crystal  case  method  remark  result
reaction Rh(acac)(CO)2* → Rh(CH3C(O)CHC(CH2)O)(CO)2* + H* on Rh(211) precovered with 11.2 H per nm²  1.78 nm² cell, acac: acetylacetonate  harmonic transition-state theory on RPBE//rev-vdW-DF2  the barrier may be too high, as the path starts above the reactants' lowest state; may be too fast, as any rise to the separated fragments isn't counted  log10 of the forward rate constant in s⁻¹ at 200 °C 2.1; log10 of the forward rate constant in s⁻¹ at 300 °C 3.9; log10 of the forward rate constant in s⁻¹ at 400 °C 5.1; log10 of the probability of reaction per impinging gas molecule at 300 °C, provided the layer does not block it -11.7
the reaction cyclo[C(CH2CH3)CH2CH2CHCH]* → EtCpH* + H* on Ir(100)  EtCpH: 1-ethylcyclopentadiene  harmonic transition-state theory on rev-vdW-DF2  this method missed its lab check on barriers  log10 of the forward rate constant in s⁻¹ at 200 °C 12.9; log10 of the forward rate constant in s⁻¹ at 300 °C 12.9; log10 of the forward rate constant in s⁻¹ at 400 °C 12.9; log10 of the site-normalized backward rate constant in s⁻¹ at unit coverages, 300 °C 4.5
reaction Ru(MeCp)2* + O* → Ru(MeCp)* + cyclo[C(CH3)(O)CHCHCHCH]* on Ru(0001) precovered with 7.5 O per nm²  1.59 nm² cell  harmonic transition-state theory on RPBE//rev-vdW-DF2  only an estimate, as no saddle converged; may be too fast, as any rise to the separated fragments isn't counted  log10 of the forward rate constant in site⁻¹ s⁻¹ at 200 °C and unit coverages -14.1; log10 of the forward rate constant in site⁻¹ s⁻¹ at 300 °C and unit coverages -9.3; log10 of the forward rate constant in site⁻¹ s⁻¹ at 400 °C and unit coverages -6.0
the reaction CH3CH(CH3)OH* → CH3CH(CH2)OH* + H* on Mo(110) precovered with 1.7 C6H6 per nm²  1.75 nm² cell  harmonic transition-state theory on rev-vdW-DF2  this method missed its lab check on clean surfaces' barriers; may be too fast, as any rise to the separated fragments isn't counted  log10 of the forward rate constant in s⁻¹ at 200 °C 4.0; log10 of the forward rate constant in s⁻¹ at 300 °C 5.4; log10 of the forward rate constant in s⁻¹ at 400 °C 6.5
reaction Cu(CH3)* + H* → Cu* + CH4* on Al/Cu-terminated η2-CuAl(001) (axes b < c < a)  -  harmonic transition-state theory on r2SCAN+rVV10//rev-vdW-DF2  the same calculation in rev-vdW-DF2 missed its lab check on barriers; a lower minimum lies just before the saddle  log10 of the forward rate constant in site⁻¹ s⁻¹ at 200 °C and unit coverages 1.6; log10 of the forward rate constant in site⁻¹ s⁻¹ at 300 °C and unit coverages 3.7; log10 of the forward rate constant in site⁻¹ s⁻¹ at 400 °C and unit coverages 5.2
reaction AlH3(N(CH3)3)* → AlH3* + N(CH3)3* on Al/Ni-terminated NiAl(110) precovered with 3.7 (Cp) per nm²  1.64 nm² cell  harmonic transition-state theory on rev-vdW-DF2  this method missed its lab check on clean surfaces' barriers; the layer rearranges into a higher form than its reference, and a lower one may exist; only an estimate, as no saddle converged; may be too fast, as any rise to the separated fragments isn't counted  log10 of the forward rate constant in s⁻¹ at 200 °C 6.0; log10 of the forward rate constant in s⁻¹ at 300 °C 7.5; log10 of the forward rate constant in s⁻¹ at 400 °C 8.5